Computed values

According to DFT (PBEsol), Pb3MgS2Se2 [R3m] has a shear modulus (Hill average) of 29.76 GPa, a Young's modulus (Hill average) of 76.52 GPa, an elastic constant C11 of 92.38 GPa, an elastic constant C12 of 38.57 GPa and an elastic constant C13 of 45.88 GPa.

According to PET-MAD-S 1.6 (machine-learned potential), TaVIr6Al4 [I4/mmm] has a shear modulus (Hill average) of 125.2 GPa, a Young's modulus (Hill average) of 316.2 GPa, a highest zone-centre vibration of the computed cell of 402.3 cm⁻¹, an energy of mixing from TaIr3Al2 and VIr3Al2 in the P4/mmm structure of -3.199 meV/atom, a Poisson's ratio (Hill average) of 0.263 and a longitudinal speed of sound in a polycrystal of 5.134 km/s.

According to PET-OMAD-S (machine-learned potential), SrAlZn2Ga [Imm2] has a shear modulus (Hill average) of 35.60 GPa, a Young's modulus (Hill average) of 88.29 GPa, a Poisson's ratio (Hill average) of 0.240, a longitudinal speed of sound in a polycrystal of 4.429 km/s, a transverse speed of sound in a polycrystal of 2.590 km/s and an elastic Debye temperature of 316.5 K.

At the PET-MAD-S 1.6 (machine-learned potential) level, CaLa2Zn [P4mm] shows a shear modulus (Hill average) of 13.34 GPa, a Young's modulus (Hill average) of 33.96 GPa, an elastic constant C11 of 40.79 GPa, an elastic constant C12 of 14.51 GPa, an elastic constant C13 of 20.30 GPa and an elastic constant C33 of 32.95 GPa.

At the DFT (PBEsol) level, BaSrFeTaO6 [F-43m] (remark: not the ground state) shows a shear modulus (Hill average) of 77.30 GPa, a Young's modulus (Hill average) of 199.5 GPa, a highest zone-centre vibration of the computed cell of 802.7 cm⁻¹, a largest spin moment on one atom of 3.884 μB, an energy of mixing from Ba2FeTaO6 and Sr2FeTaO6 in the Fm-3m structure of 4.957 meV/atom and a Poisson's ratio (Hill average) of 0.291.

According to DFT (PBEsol), Cd4GeS5 [I4/mmm] (remark: doubtful: differences from other cells or methods may come from unequal k-meshes, smearings or other settings) has a shear modulus (Hill average) of 38.54 GPa, a Young's modulus (Hill average) of 99.90 GPa, an elastic constant C11 of 129.9 GPa, an elastic constant C12 of 66.25 GPa, an elastic constant C13 of 48.65 GPa and an elastic constant C33 of 148.3 GPa.

According to DFT (PBEsol), K2TeO4 [I-42m] has a shear modulus (Hill average) of 3.75 GPa, a Young's modulus (Hill average) of 10.52 GPa, an elastic constant C11 of 28.02 GPa, an elastic constant C12 of 17.31 GPa and an elastic constant C13 of 15.05 GPa.

According to PET-OMat-S (machine-learned potential), MgAgAsO4 [Cmcm] has a shear modulus (Hill average) of 34.15 GPa, a Young's modulus (Hill average) of 91.36 GPa, a Poisson's ratio (Hill average) of 0.338, a longitudinal speed of sound in a polycrystal of 5.220 km/s, a transverse speed of sound in a polycrystal of 2.585 km/s and an elastic Debye temperature of 371.4 K.

According to PET-OMat-S (machine-learned potential), filled beta-cristobalite-type CsTaN2 has a shear modulus (Hill average) of 29.92 GPa, a Young's modulus (Hill average) of 81.77 GPa, an elastic constant C11 of 127.8 GPa, an elastic constant C12 of 89.22 GPa, an elastic constant C44 of 40.16 GPa and a Poisson's ratio (Hill average) of 0.366.

According to DFT (PBEsol), LiHfRhSi [F-43m] has a shear modulus (Hill average) of 81.00 GPa, a Young's modulus (Hill average) of 208.6 GPa, an elastic constant C11 of 231.5 GPa, an elastic constant C12 of 130.2 GPa and an elastic constant C44 of 111.0 GPa.

According to PET-OMAD-S (machine-learned potential), In10PN [P2/m] has a shear modulus (Hill average) of 10.92 GPa, a Young's modulus (Hill average) of 30.34 GPa, a Poisson's ratio (Hill average) of 0.389, a longitudinal speed of sound in a polycrystal of 2.920 km/s, a transverse speed of sound in a polycrystal of 1.244 km/s and an elastic Debye temperature of 146.3 K.

At the MACE-MPA-0 (machine-learned potential) level, Au2Ag8InSb [C2/m] shows a shear modulus (Hill average) of 18.15 GPa, a Young's modulus (Hill average) of 50.59 GPa, a highest zone-centre vibration of the computed cell of 135.1 cm⁻¹, an energy of mixing from AuAg4In and AuAg4Sb in the Cmmm structure of 2.632 meV/atom, a Poisson's ratio (Hill average) of 0.393 and a longitudinal speed of sound in a polycrystal of 3.079 km/s.

According to PET-OMat-S (machine-learned potential), CaPdTe [F-43m] has a shear modulus (Hill average) of 25.29 GPa, a Young's modulus (Hill average) of 66.55 GPa, an elastic constant C11 of 90.22 GPa, an elastic constant C12 of 45.09 GPa, an elastic constant C44 of 27.29 GPa and a Poisson's ratio (Hill average) of 0.316.

At the MACE-MPA-0 (machine-learned potential) level, AlVW [P3m1] shows a shear modulus (Hill average) of 77.41 GPa, a Young's modulus (Hill average) of 207.7 GPa, an elastic constant C11 of 347.5 GPa, an elastic constant C12 of 159.6 GPa, an elastic constant C13 of 141.9 GPa and an elastic constant C33 of 379.5 GPa.

At the PET-MAD-S 1.6 (machine-learned potential) level, YGaF6 [R-3] shows a shear modulus (Hill average) of 23.42 GPa, a Young's modulus (Hill average) of 46.70 GPa, an elastic constant C11 of 41.90 GPa, an elastic constant C12 of -19.54 GPa, an elastic constant C13 of 17.64 GPa and an elastic constant C33 of 70.80 GPa.

According to PET-OMAD-S (machine-learned potential), α-CdSO4 (at a pressure of 8 GPa) has a shear modulus (Hill average) of 31.07 GPa, a Young's modulus (Hill average) of 85.39 GPa, a Poisson's ratio (Hill average) of 0.374, a longitudinal speed of sound in a polycrystal of 5.468 km/s, a transverse speed of sound in a polycrystal of 2.453 km/s and an elastic Debye temperature of 368.5 K.

According to DFT (PBEsol), KGeSb [P3m1] has a shear modulus (Hill average) of 16.47 GPa, a Young's modulus (Hill average) of 41.40 GPa, an elastic constant C11 of 63.58 GPa, an elastic constant C12 of 16.59 GPa, an elastic constant C13 of 16.44 GPa and an elastic constant C33 of 37.08 GPa.

According to PET-OMAD-S (machine-learned potential), In2Ga2AlP5 [I-4m2] has a shear modulus (Hill average) of 35.84 GPa, a Young's modulus (Hill average) of 92.43 GPa, an elastic constant C11 of 130.2 GPa, an elastic constant C12 of 32.90 GPa, an elastic constant C13 of 56.59 GPa and an elastic constant C33 of 105.6 GPa.

At the SevenNet-0 (machine-learned potential) level, HfTaNbC3 [Imm2] shows a shear modulus (Hill average) of 135.9 GPa, a Young's modulus (Hill average) of 353.5 GPa, a Poisson's ratio (Hill average) of 0.300, a longitudinal speed of sound in a polycrystal of 6.412 km/s, a transverse speed of sound in a polycrystal of 3.426 km/s and an elastic Debye temperature of 502.3 K.

At the PET-OMat-S (machine-learned potential) level, LaAuS2 [P21/m] shows a shear modulus (Hill average) of 8.24 GPa, a Young's modulus (Hill average) of 23.27 GPa, a Poisson's ratio (Hill average) of 0.412, a longitudinal speed of sound in a polycrystal of 3.245 km/s, a transverse speed of sound in a polycrystal of 1.252 km/s and an elastic Debye temperature of 133.7 K.

At the GFN1-xTB (tight binding) level, Ti3NbCN3 [P4/mmm] shows a shear modulus (Hill average) of 129.8 GPa, a Young's modulus (Hill average) of 333.2 GPa, an elastic constant C11 of 463.4 GPa, an elastic constant C12 of 158.8 GPa, an elastic constant C13 of 149.9 GPa and an elastic constant C33 of 462.8 GPa.

According to PET-OMat-S (machine-learned potential), Nb5Ir [Cmmm] has a shear modulus (Hill average) of 68.53 GPa, a Young's modulus (Hill average) of 184.6 GPa, a Poisson's ratio (Hill average) of 0.346, a longitudinal speed of sound in a polycrystal of 5.305 km/s, a transverse speed of sound in a polycrystal of 2.572 km/s and an elastic Debye temperature of 331.2 K.

At the PET-OMAD-S (machine-learned potential) level, NbW2C2 [R-3m] shows a shear modulus (Hill average) of 77.89 GPa, a Young's modulus (Hill average) of 214.7 GPa, an elastic constant C11 of 425.1 GPa, an elastic constant C12 of 203.4 GPa, an elastic constant C13 of 230.8 GPa and an elastic constant C33 of 475.3 GPa.

According to MACE-MPA-0 (machine-learned potential), RbK2LuBr6 [R3] has a shear modulus (Hill average) of 4.21 GPa, a Young's modulus (Hill average) of 11.25 GPa, an elastic constant C11 of 18.63 GPa, an elastic constant C12 of 9.87 GPa, an elastic constant C13 of 9.06 GPa and an elastic constant C33 of 12.62 GPa.

According to DFT (r2SCAN), YRhIn2 [Cmcm] has a shear modulus (Hill average) of 32.04 GPa, a Young's modulus (Hill average) of 86.53 GPa, a Poisson's ratio (Hill average) of 0.350, a longitudinal speed of sound in a polycrystal of 4.149 km/s, a transverse speed of sound in a polycrystal of 1.991 km/s and an elastic Debye temperature of 239.1 K.

According to MACE-MPA-0 (machine-learned potential), ScGa2AlSb4 [C2/m] has a shear modulus (Hill average) of 12.95 GPa, a Young's modulus (Hill average) of 35.48 GPa, a Poisson's ratio (Hill average) of 0.370, a longitudinal speed of sound in a polycrystal of 3.254 km/s, a transverse speed of sound in a polycrystal of 1.478 km/s and an elastic Debye temperature of 170.9 K.

According to MACE-MPA-0 (machine-learned potential), KSbS [P21/m] has a shear modulus (Hill average) of 4.69 GPa, a Young's modulus (Hill average) of 12.73 GPa, a Poisson's ratio (Hill average) of 0.358, a longitudinal speed of sound in a polycrystal of 2.675 km/s, a transverse speed of sound in a polycrystal of 1.257 km/s and an elastic Debye temperature of 127.6 K.

According to DFT (PBEsol), Sr2HFCl2 [P-4m2] has a shear modulus (Hill average) of 26.38 GPa, a Young's modulus (Hill average) of 67.14 GPa, an elastic constant C11 of 87.60 GPa, an elastic constant C12 of 25.24 GPa and an elastic constant C13 of 36.91 GPa.

According to PBEsol+U, HfZrIr2As2 [P-4m2] has a shear modulus (Hill average) of 64.57 GPa, a Young's modulus (Hill average) of 172.4 GPa, an elastic constant C11 of 265.8 GPa, an elastic constant C12 of 118.3 GPa, an elastic constant C13 of 139.1 GPa and an elastic constant C33 of 245.0 GPa.

According to PET-OMat-S (machine-learned potential), Mg2ZnN2 [C2/m] has a shear modulus (Hill average) of 42.27 GPa, a Young's modulus (Hill average) of 109.5 GPa, a Poisson's ratio (Hill average) of 0.295, a longitudinal speed of sound in a polycrystal of 6.482 km/s, a transverse speed of sound in a polycrystal of 3.497 km/s and an elastic Debye temperature of 486.3 K.

According to DFT (PBEsol), MgSbSe2Br [C2/m] has a shear modulus (Hill average) of 20.25 GPa, a Young's modulus (Hill average) of 50.26 GPa, a Poisson's ratio (Hill average) of 0.241, a longitudinal speed of sound in a polycrystal of 3.438 km/s and a transverse speed of sound in a polycrystal of 2.008 km/s.

At the PET-MAD-S 1.6+D3(BJ) (machine-learned potential) level, HfSn2GeO8 [Immm] shows a shear modulus (Hill average) of 106.7 GPa, a Young's modulus (Hill average) of 274.7 GPa, a Poisson's ratio (Hill average) of 0.288, a longitudinal speed of sound in a polycrystal of 6.932 km/s, a transverse speed of sound in a polycrystal of 3.784 km/s and an elastic Debye temperature of 557.4 K.